compound & case & theory & remark & bond length Hf-O [Å] & shortest bond length Hf-N [Å] & longest bond length Hf-N [Å] & height above the adsorbate-free surface's top heavy atom [Å] \\
\hline
OH-terminated α-cristobalite SiO$_{2}$(101) bearing 4.9 single Si–OH groups per square nanometer & Hf atom (in C6H18HfMgN3O; bonded to O and 3 N) of the adsorbed product of the step Mg-O-H* + Hf(NMe2)4 → Mg-O-Hf(NMe2)3* + HNMe2 (earlier: MgCp2 binds at O-H and loses Cp as CpH, then H2O replaces the grafted group's Cp with OH, releasing CpH), coverage 0.61 per nm² & r2SCAN+rVV10 & the product may have lower forms & 1.89 & 2.02 & 2.15 & 3.1 \\